First-principles data

Compound & Symmetry & Case & Method & Result \\
\hline
TlIrF$_6$ & R$\bar{3}$m, #166 & - & r2SCAN & cell volume per atom 16.2 Å³/atom \\
Zn$_2$(BO$_3$)Br & R$\bar{3}$c, #167 & - & HSE06 & calculated E$_g$^dir 4.77 eV \\
VTcF$_7$ & Cmmm, #65 & - & r2SCAN+U & maximum on-site magnetic moment 1.54 Bohr magnetons; μ_0M_s 0.00 T; min(E$_{non}$-FM) − E$_{FM}$ -49 meV per magnetic atom \\
MgV$_2$O$_5$ & Cmcm, #63 & bands: r2scan & r2SCAN & bandwidth of the frontier d states 1.05 eV; largest transfer integral within the frontier d-band manifold 0.101 eV; dimension of the network formed by the dominant hoppings t$_{ij}$ 2; on-site energy spread within the frontier d manifold 0.00 eV \\